Relaxed structures from a DFT study of the gas-phase protolysis Ti(CH3)Cl3 + N2H4 → Ti(NH2NH)(CH3)Cl2 + HCl

They can include metastable forms and fragments. Learned potentials proposed many of the starting structures.

A free molecule (1 C, 2 Cl, 6 H, 2 N and 1 Ti atoms, singlet), relaxed in ωB97X-D3(BJ):
12
pbc="F F F"
Ti 0.65 0.642 0.052
C 0.95 -1.274 -0.626
H 0.805 -1.977 0.211
H 0.255 -1.521 -1.445
H 1.986 -1.349 -0.995
Cl 1.442 0.896 2.116
Cl 1.716 1.911 -1.412
N -1.119 1.128 -0.209
H -1.862 1.792 -0.372
N -1.335 0.088 0.706
H -1.85 -0.704 0.341
H -1.638 0.367 1.633

The reactants' complex (1 C, 3 Cl, 7 H, 2 N and 1 Ti atoms, singlet), relaxed in ωB97X-D3(BJ):
14
pbc="F F F"
Ti 0.748 0.369 0.284
C 1.222 -1.554 -0.239
H 0.38 -2.145 -0.622
H 1.632 -2.017 0.671
H 2.008 -1.466 -1.004
Cl -0.115 -0.168 2.354
Cl 0.812 1.208 -1.862
Cl 2.691 1.15 0.968
N -1.198 1.387 0.189
H -1.38 2.07 -0.536
H -1.726 1.557 1.037
N -1.387 0.046 -0.29
H -1.672 0.038 -1.262
H -2.014 -0.475 0.311
